fluorine-terminated rutile SnO2(110) at 9.3 F nm⁻², reaction Sn* + 4 F* + 2 SiCl4(g) → Sn vacancy + SnF2Cl2(g) + 2 SiFCl3(g) at a top Sn atom (originally bonded to 5 O and 1 F), A = 1.29 nm² per surface cell | HSE06-D3(BJ)//r2SCAN+rVV10 (remark: r2SCAN+rVV10 missed its lab check on which materials etch; sensitive to the slab's thickness) | overall reaction energy, normalised to the number of atoms removed 3.91 eV
F-terminated β-Ga2O3(010) (11.6 F/nm²), reaction Ga* + 3 F* + N2H4(g) → Ga vacancy + GaF3(N2H4)(g) at a top Ga atom (originally bonded to 3 F and 2 O), A = 1.37 nm² per surface cell | rev-vdW-DF2//r2SCAN+rVV10 (remark: not checked against measurements; the surface is metastable, as it has a lower form) | overall reaction energy, normalised to the number of atoms removed 2.39 eV
bulk solid phase of NiCl2 [R-3m], etch reaction NiCl2(s) + 2 PMe3(g) → NiCl2(PMe3)2(g) | RPBE//r2SCAN+rVV10 (remark: only r2SCAN+rVV10 has a lab check's verdict; another spin state is close in energy) | overall reaction energy, normalised to the number of atoms removed -1.53 eV
pristine α-Al2O3(0001), reaction Al* + 3 HCOOH(g) → Al vacancy holding 3 H + Al(HCOO)3(g) at a top Al atom (originally bonded to 3 O), A = 1.37 nm² per surface cell | r2SCAN+rVV10 (remark: this method missed its lab check on which materials etch) | overall reaction energy, normalised to the number of atoms removed -2.22 eV
α-AlF3(01-12) at its fivefold-coordinated site, reaction Al* + 3 F* + 2 NMe3(g) → Al vacancy + AlF3(NMe3)2(g) at a top Al atom (originally bonded to 5 F), A = 1.92 nm² per surface cell | rev-vdW-DF2//r2SCAN+rVV10 (remark: not checked against measurements) | overall reaction energy, normalised to the number of atoms removed 1.95 eV
(100) HfF4, reaction Hf* + 4 F* + 3 SiCl4(g) → Hf vacancy + HfFCl3(g) + 3 SiFCl3(g) at a top Hf atom (originally bonded to 6 F), A = 1.52 nm² per surface cell | rev-vdW-DF2//r2SCAN+rVV10 (remark: r2SCAN+rVV10 missed its lab check on which materials etch) | overall reaction energy, normalised to the number of atoms removed 1.88 eV
bulk solid phase of Y2O3 [Ia-3], etch reaction 1/2 Y2O3(s) + 3 HCl(g) + PMe3(g) → YCl3(PMe3)(g) + 1.5 H2O(g) | HSE06-D3(BJ)//r2SCAN+rVV10 (remark: only r2SCAN+rVV10 has a lab check's verdict) | overall reaction energy, normalised to the number of atoms removed -0.33 eV
bulk solid phase of ZrF4 [C2/c], etch reaction ZrF4(s) + CH4(g) → ZrF3(CH3)(g) + HF(g) | HSE06-D3(BJ)//r2SCAN+rVV10 (remark: only r2SCAN+rVV10 has a lab check's verdict) | overall reaction energy, normalised to the number of atoms removed 4.55 eV